Compound & Case & Method & Remark & Log10 of an upper bound on the high-pressure rate constant in s⁻¹ (200 °C) & Log10 of an upper bound on the high-pressure rate constant in s⁻¹ (300 °C) & Log10 of an upper bound on the high-pressure rate constant in s⁻¹ (400 °C) \\
\hline
gas-phase reaction GaCp3 → GaCp2 + Cp & - & a collision-limit estimate on ωB97M-V//PBE0-D3(BJ) & not checked against measurements; a species has a lower, rearranged form & -6.1 & -1.3 & 2.0 \\
gas-phase reaction GeI2 → GeI + I & - & a collision-limit estimate on CCSD(T)//PBE0-D3(BJ) & not checked against measurements; spin-orbit coupling is treated only roughly & -12.2 & -7.3 & -3.9 \\
gas-phase reaction SeCl(SH) → SeCl + SH & - & a collision-limit estimate on ωB97M(2)//PBE0-D3(BJ) & not checked against measurements & -9.6 & -5.0 & -1.8 \\
gas-phase reaction [ZnH(OEt)]2 → 2 ZnH(OEt) & - & a collision-limit estimate on PBE0-D3(BJ) & not checked against measurements & 1.5 & 4.5 & 6.7 \\
the gas-phase reaction GaCl2(Me-amd) → GaCl(Me-amd) + Cl & Me-amd: N,N'-dimethylacetamidinato & a collision-limit estimate on CCSD(T)//PBE0-D3(BJ) & not checked against measurements & -31.6 & -23.1 & -17.2 \\
gas-phase reaction Li(dmp) → Li + dmp & dmp: 3-dimethylaminopropyl & a collision-limit estimate on PBE0-D3(BJ) & not checked against measurements & -7.1 & -2.9 & 0.1 \\
gas-phase reaction [Al(OEt)3]2 → 2 Al(OEt)3 & - & a collision-limit estimate on r2SCAN-D4//PBE0-D3(BJ) & not checked against measurements & -10.1 & -4.7 & -0.9 \\
gas-phase reaction SnF3Cl → SnF3 + Cl & - & a collision-limit estimate on PBE0-D3(BJ) & not checked against measurements & -21.0 & -14.4 & -9.8 \\
the gas-phase reaction TiF3Cl → TiF2Cl + F & - & a collision-limit estimate on CCSD(T)//PBE0-D3(BJ) & not checked against measurements & -41.9 & -31.5 & -24.3 \\
gas-phase reaction YCp3(py) → YCp3 + pyridine & py: pyridine & a collision-limit estimate on ωB97M(2)//PBE0-D3(BJ) & not checked against measurements & 9.7 & 11.2 & 12.2 \\
gas-phase reaction [BHMe2]2 → 2 BHMe2 & - & a collision-limit estimate on ωB97M-V//PBE0-D3(BJ) & not checked against measurements & 9.7 & 11.5 & 12.7 \\
the gas-phase reaction ZrCl4(SMe2) → ZrCl4 + Me2S & - & a collision-limit estimate on ωB97M-V//PBE0-D3(BJ) & not checked against measurements & 9.6 & 11.0 & 12.0 \\